Relaxed structures from a DFT study of the reaction AlMe2Cl → AlMeCl* + Me* (dissociative adsorption) on bare TiN(100)

They can include metastable forms and reference structures, such as a clean host or a free molecule. Learned potentials proposed many of the starting structures, and made any amorphous part.

A slab (AlC2ClH6N52Ti52), relaxed in r2SCAN+rVV10 with the first 52 atoms held:
114
Lattice="10.77 0 0 0 10.77 0 0 0 22.5" pbc="T T F"
N 0 0 6
Ti 2.071 0.414 6
N 4.142 0.828 6
Ti 6.213 1.243 6
N 8.285 1.657 6
Ti 10.356 2.071 6
N 1.657 2.485 6
Ti 3.728 2.9 6
N 5.799 3.314 6
Ti 7.87 3.728 6
N 9.941 4.142 6
Ti 1.243 4.557 6
N 3.314 4.971 6
Ti 5.385 5.385 6
N 7.456 5.799 6
Ti 9.527 6.213 6
N 0.828 6.628 6
Ti 2.9 7.042 6
N 4.971 7.456 6
Ti 7.042 7.87 6
N 9.113 8.285 6
Ti 0.414 8.699 6
N 2.485 9.113 6
Ti 4.557 9.527 6
N 6.628 9.941 6
Ti 8.699 10.356 6
Ti 0 0 8.112
N 2.071 0.414 8.112
Ti 4.142 0.828 8.112
N 6.213 1.243 8.112
Ti 8.285 1.657 8.112
N 10.356 2.071 8.112
Ti 1.657 2.485 8.112
N 3.728 2.9 8.112
Ti 5.799 3.314 8.112
N 7.87 3.728 8.112
Ti 9.941 4.142 8.112
N 1.243 4.557 8.112
Ti 3.314 4.971 8.112
N 5.385 5.385 8.112
Ti 7.456 5.799 8.112
N 9.527 6.213 8.112
Ti 0.828 6.628 8.112
N 2.9 7.042 8.112
Ti 4.971 7.456 8.112
N 7.042 7.87 8.112
Ti 9.113 8.285 8.112
N 0.414 8.699 8.112
Ti 2.485 9.113 8.112
N 4.557 9.527 8.112
Ti 6.628 9.941 8.112
N 8.699 10.356 8.112
N 10.769 0.005 10.245
Ti 2.061 0.431 10.229
N 4.142 0.828 10.238
Ti 6.218 1.243 10.227
N 8.288 1.661 10.241
N 1.656 2.485 10.25
Ti 3.707 2.897 10.229
N 5.799 3.314 10.24
Ti 7.893 3.726 10.234
N 9.944 4.141 10.247
Ti 1.23 4.535 10.246
N 3.311 4.969 10.241
Ti 5.387 5.385 10.218
N 7.457 5.798 10.237
Ti 9.532 6.194 10.233
N 0.829 6.625 10.241
Ti 2.901 7.037 10.218
N 4.969 7.454 10.235
Ti 7.039 7.871 10.218
N 9.113 8.283 10.238
Ti 0.414 8.706 10.226
N 2.484 9.116 10.238
Ti 4.555 9.524 10.218
N 6.628 9.941 10.235
Ti 8.702 10.368 10.22
Ti 10.367 2.086 10.314
Ti 4.163 0.814 12.233
Ti 8.213 1.634 12.241
Ti 5.785 3.322 12.23
Ti 3.316 4.985 12.236
Ti 7.434 5.804 12.23
Ti 0.843 6.65 12.233
Ti 4.968 7.457 12.231
Ti 9.103 8.272 12.229
Ti 2.497 9.114 12.23
Ti 6.625 9.924 12.229
Ti 0.001 10.704 12.245
Ti 1.748 2.485 12.316
Ti 9.925 4.218 12.306
N 2.082 0.395 12.35
N 6.212 1.235 12.396
N 3.75 2.903 12.37
N 7.852 3.73 12.368
N 1.253 4.575 12.372
N 5.383 5.389 12.385
N 9.519 6.234 12.376
N 2.903 7.044 12.384
N 7.036 7.869 12.385
N 0.415 8.699 12.398
N 4.557 9.521 12.384
N 8.691 10.346 12.36
N 10.353 2.065 12.526
Al 10.352 2.315 14.426
H 9.806 5.082 14.447
Cl 1.753 2.349 14.935
C 9.683 4.117 14.953
H 8.366 0.764 15.111
H 9.863 10.621 15.138
H 8.624 4.041 15.217
C 9.436 0.84 15.344
H 10.251 4.25 15.883
H 9.511 0.997 16.426

A slab (AlC2ClH6N52Ti52), relaxed in r2SCAN+rVV10 with the first 52 atoms held:
114
Lattice="10.77 0 0 0 10.77 0 0 0 22.5" pbc="T T F"
N 0 0 6
Ti 2.071 0.414 6
N 4.142 0.828 6
Ti 6.213 1.243 6
N 8.285 1.657 6
Ti 10.356 2.071 6
N 1.657 2.485 6
Ti 3.728 2.9 6
N 5.799 3.314 6
Ti 7.87 3.728 6
N 9.941 4.142 6
Ti 1.243 4.557 6
N 3.314 4.971 6
Ti 5.385 5.385 6
N 7.456 5.799 6
Ti 9.527 6.213 6
N 0.828 6.628 6
Ti 2.9 7.042 6
N 4.971 7.456 6
Ti 7.042 7.87 6
N 9.113 8.285 6
Ti 0.414 8.699 6
N 2.485 9.113 6
Ti 4.557 9.527 6
N 6.628 9.941 6
Ti 8.699 10.356 6
Ti 0 0 8.112
N 2.071 0.414 8.112
Ti 4.142 0.828 8.112
N 6.213 1.243 8.112
Ti 8.285 1.657 8.112
N 10.356 2.071 8.112
Ti 1.657 2.485 8.112
N 3.728 2.9 8.112
Ti 5.799 3.314 8.112
N 7.87 3.728 8.112
Ti 9.941 4.142 8.112
N 1.243 4.557 8.112
Ti 3.314 4.971 8.112
N 5.385 5.385 8.112
Ti 7.456 5.799 8.112
N 9.527 6.213 8.112
Ti 0.828 6.628 8.112
N 2.9 7.042 8.112
Ti 4.971 7.456 8.112
N 7.042 7.87 8.112
Ti 9.113 8.285 8.112
N 0.414 8.699 8.112
Ti 2.485 9.113 8.112
N 4.557 9.527 8.112
Ti 6.628 9.941 8.112
N 8.699 10.356 8.112
N 10.769 0.005 10.244
Ti 2.062 0.43 10.227
N 4.143 0.828 10.238
Ti 6.22 1.244 10.228
N 8.289 1.661 10.242
Ti 3.707 2.896 10.23
N 5.799 3.313 10.24
Ti 7.893 3.725 10.235
N 9.944 4.142 10.246
Ti 1.229 4.534 10.246
N 3.31 4.968 10.241
Ti 5.387 5.384 10.217
N 7.457 5.797 10.237
Ti 9.531 6.194 10.232
N 0.83 6.625 10.24
Ti 2.901 7.037 10.216
N 4.97 7.454 10.235
Ti 7.039 7.87 10.218
N 9.113 8.283 10.238
Ti 0.414 8.706 10.226
N 2.484 9.115 10.237
Ti 4.554 9.524 10.218
N 6.628 9.941 10.235
Ti 8.701 10.368 10.219
Ti 10.365 2.088 10.314
N 1.656 2.485 10.251
Ti 4.163 0.815 12.233
Ti 8.213 1.631 12.244
Ti 5.785 3.322 12.231
Ti 3.315 4.984 12.236
Ti 7.434 5.804 12.23
Ti 0.844 6.65 12.231
Ti 4.967 7.455 12.231
Ti 9.104 8.274 12.228
Ti 2.498 9.114 12.229
Ti 6.624 9.923 12.229
Ti 0.003 10.705 12.242
N 2.082 0.394 12.348
Ti 1.747 2.484 12.316
Ti 9.926 4.221 12.305
N 6.211 1.235 12.396
N 3.749 2.902 12.373
N 7.852 3.73 12.368
N 1.252 4.576 12.372
N 5.383 5.388 12.384
N 9.519 6.235 12.372
N 2.904 7.044 12.383
N 7.037 7.868 12.385
N 0.415 8.699 12.396
N 4.558 9.521 12.384
N 8.692 10.345 12.359
N 10.352 2.065 12.525
Al 10.328 2.332 14.422
H 9.85 5.118 14.445
Cl 1.725 2.32 14.945
C 9.699 4.152 14.94
H 8.269 0.855 15.046
H 8.638 4.099 15.201
H 9.734 10.673 15.182
C 9.328 0.909 15.334
H 10.267 4.259 15.874
H 9.343 1.102 16.413

A slab (AlC2ClH6N52Ti52), relaxed in r2SCAN+rVV10 with the first 52 atoms held:
114
Lattice="10.77 0 0 0 10.77 0 0 0 22.5" pbc="T T F"
N 0 0 6
Ti 2.071 0.414 6
N 4.142 0.828 6
Ti 6.214 1.243 6
N 8.285 1.657 6
Ti 10.356 2.071 6
N 1.657 2.485 6
Ti 3.728 2.9 6
N 5.799 3.314 6
Ti 7.87 3.728 6
N 9.942 4.142 6
Ti 1.243 4.557 6
N 3.314 4.971 6
Ti 5.385 5.385 6
N 7.456 5.799 6
Ti 9.527 6.214 6
N 0.828 6.628 6
Ti 2.9 7.042 6
N 4.971 7.456 6
Ti 7.042 7.87 6
N 9.113 8.285 6
Ti 0.414 8.699 6
N 2.485 9.113 6
Ti 4.557 9.527 6
N 6.628 9.942 6
Ti 8.699 10.356 6
Ti 0 0 8.112
N 2.071 0.414 8.112
Ti 4.142 0.828 8.112
N 6.214 1.243 8.112
Ti 8.285 1.657 8.112
N 10.356 2.071 8.112
Ti 1.657 2.485 8.112
N 3.728 2.9 8.112
Ti 5.799 3.314 8.112
N 7.87 3.728 8.112
Ti 9.942 4.142 8.112
N 1.243 4.557 8.112
Ti 3.314 4.971 8.112
N 5.385 5.385 8.112
Ti 7.456 5.799 8.112
N 9.527 6.214 8.112
Ti 0.828 6.628 8.112
N 2.9 7.042 8.112
Ti 4.971 7.456 8.112
N 7.042 7.87 8.112
Ti 9.113 8.285 8.112
N 0.414 8.699 8.112
Ti 2.485 9.113 8.112
N 4.557 9.527 8.112
Ti 6.628 9.942 8.112
N 8.699 10.356 8.112
N 0.002 0.001 10.235
Ti 2.07 0.421 10.216
N 4.141 0.83 10.24
Ti 6.209 1.261 10.232
N 8.284 1.66 10.236
Ti 10.354 2.07 10.218
N 1.66 2.488 10.241
Ti 3.742 2.921 10.247
N 5.797 3.314 10.246
Ti 7.847 3.731 10.235
N 9.942 4.142 10.24
Ti 1.266 4.56 10.229
N 7.453 5.796 10.242
Ti 9.522 6.212 10.226
N 0.828 6.628 10.238
Ti 2.909 7.026 10.227
N 4.972 7.45 10.244
Ti 7.039 7.859 10.219
N 9.113 8.285 10.235
Ti 0.417 8.701 10.218
N 2.487 9.112 10.237
Ti 4.558 9.519 10.226
N 6.628 9.943 10.237
Ti 8.702 10.356 10.218
N 3.316 4.972 10.25
Ti 5.376 5.368 10.314
Ti 4.128 0.805 12.231
Ti 8.307 1.654 12.23
Ti 1.656 2.47 12.236
Ti 9.956 4.135 12.23
Ti 7.528 5.823 12.243
Ti 0.808 6.642 12.232
Ti 4.969 7.522 12.243
Ti 9.116 8.301 12.229
Ti 2.474 9.113 12.229
Ti 6.638 9.953 12.228
Ti 0.003 10.768 12.231
Ti 5.814 3.236 12.305
Ti 3.224 4.972 12.316
N 2.89 7.061 12.348
N 2.067 0.412 12.383
N 6.222 1.221 12.373
N 10.358 2.068 12.384
N 3.719 2.88 12.372
N 7.889 3.726 12.368
N 1.222 4.553 12.372
N 9.53 6.221 12.396
N 7.05 7.881 12.359
N 0.414 8.705 12.384
N 4.556 9.527 12.397
N 8.705 10.357 12.384
N 5.389 5.391 12.525
H 5.919 2.35 14.437
Al 5.405 5.129 14.423
C 6.044 3.314 14.943
Cl 3.237 5.134 14.94
H 7.446 6.618 15.073
H 7.1 3.381 15.22
H 5.978 7.57 15.165
C 6.382 6.567 15.338
H 5.463 3.188 15.866
H 6.341 6.388 16.419

A slab (AlC2ClH6N52Ti52), relaxed in r2SCAN+rVV10 with the first 52 atoms held:
114
Lattice="10.77 0 0 0 10.77 0 0 0 22.5" pbc="T T F"
N 0 0 6
Ti 2.071 0.414 6
N 4.142 0.828 6
Ti 6.214 1.243 6
N 8.285 1.657 6
Ti 10.356 2.071 6
N 1.657 2.485 6
Ti 3.728 2.9 6
N 5.799 3.314 6
Ti 7.87 3.728 6
N 9.942 4.142 6
Ti 1.243 4.557 6
N 3.314 4.971 6
Ti 5.385 5.385 6
N 7.456 5.799 6
Ti 9.527 6.214 6
N 0.828 6.628 6
Ti 2.9 7.042 6
N 4.971 7.456 6
Ti 7.042 7.87 6
N 9.113 8.285 6
Ti 0.414 8.699 6
N 2.485 9.113 6
Ti 4.557 9.527 6
N 6.628 9.942 6
Ti 8.699 10.356 6
Ti 0 0 8.112
N 2.071 0.414 8.112
Ti 4.142 0.828 8.112
N 6.214 1.243 8.112
Ti 8.285 1.657 8.112
N 10.356 2.071 8.112
Ti 1.657 2.485 8.112
N 3.728 2.9 8.112
Ti 5.799 3.314 8.112
N 7.87 3.728 8.112
Ti 9.942 4.142 8.112
N 1.243 4.557 8.112
Ti 3.314 4.971 8.112
N 5.385 5.385 8.112
Ti 7.456 5.799 8.112
N 9.527 6.214 8.112
Ti 0.828 6.628 8.112
N 2.9 7.042 8.112
Ti 4.971 7.456 8.112
N 7.042 7.87 8.112
Ti 9.113 8.285 8.112
N 0.414 8.699 8.112
Ti 2.485 9.113 8.112
N 4.557 9.527 8.112
Ti 6.628 9.942 8.112
N 8.699 10.356 8.112
Ti 2.068 0.446 10.22
N 4.14 0.829 10.237
Ti 6.204 1.245 10.219
N 8.289 1.66 10.243
Ti 10.391 2.079 10.209
N 1.658 2.485 10.241
Ti 3.69 2.891 10.219
N 5.794 3.313 10.24
Ti 7.889 3.739 10.231
Ti 1.23 4.532 10.242
N 3.313 4.967 10.245
Ti 5.4 5.384 10.234
N 7.463 5.798 10.243
Ti 2.879 7.031 10.231
N 4.967 7.454 10.237
Ti 7.05 7.861 10.227
N 9.118 8.281 10.248
Ti 0.418 8.687 10.23
N 2.485 9.119 10.24
Ti 4.556 9.528 10.22
N 6.627 9.941 10.236
Ti 8.697 10.36 10.22
N 0.001 10.768 10.239
N 9.942 4.143 10.26
Ti 9.541 6.193 10.306
N 0.828 6.617 10.258
Ti 0.009 0.006 12.231
Ti 4.145 0.827 12.234
Ti 8.262 1.632 12.235
Ti 5.81 3.304 12.228
Ti 3.325 4.958 12.24
Ti 4.949 7.465 12.232
Ti 9.107 8.341 12.239
Ti 2.492 9.12 12.23
Ti 6.618 9.94 12.23
Ti 9.958 4.03 12.32
N 1.261 4.54 12.344
Ti 7.379 5.811 12.263
Ti 0.904 6.671 12.315
N 2.077 0.406 12.354
N 6.21 1.241 12.387
N 10.357 2.05 12.372
N 3.738 2.897 12.354
N 7.855 3.709 12.365
N 5.377 5.38 12.396
N 9.516 6.24 12.43
N 2.915 7.047 12.386
N 7.034 7.88 12.368
N 0.418 8.714 12.356
N 4.556 9.531 12.383
N 8.696 10.354 12.391
Ti 1.691 2.472 12.555
Al 9.581 5.69 14.303
C 1.782 2.423 14.692
H 6.975 5.976 14.703
Cl 0.657 6.748 14.967
H 0.892 1.933 15.101
H 2.665 1.889 15.06
H 1.808 3.444 15.088
C 7.913 6.289 15.192
H 7.847 7.372 15.326
H 7.867 5.827 16.183
